## AsCuGeSe (R3m, #160)
r2SCAN meta-GGA results
phonon free energy at 50 K: 30 meV per atom
phonon free energy at 100 K: 25 meV per atom
phonon free energy at 200 K: 5 meV per atom
phonon free energy at 298 K: -26 meV per atom
phonon free energy at 600 K: -164 meV per atom
phonon free energy at 1000 K: -407 meV per atom

## Fe3MnTe4 (Cm, #8)
r2SCAN meta-GGA results
phonon free energy at 50 K: 24 meV per atom
phonon free energy at 100 K: 18 meV per atom
phonon free energy at 200 K: -8 meV per atom
phonon free energy at 298 K: -44 meV per atom
phonon free energy at 600 K: -200 meV per atom
phonon free energy at 1000 K: -466 meV per atom